First-principles data

According to GW (G0W0@r²SCAN), K2ZrTiO6 (space group Cm) (uniaxially strained by +0.8% along [100]) has a calculated Eg of 4.36 eV. At the HSE06+D3(BJ) level, WTa2S4Se2 (space group P-6m2) (-1.5% biaxial strain in the (0001) plane) shows a calculated Eg of 0.00 eV.